Computed values

crystal; symmetry; theory; bulk modulus [GPa]
CaLaFeWO6; P1; r2SCAN+U; 152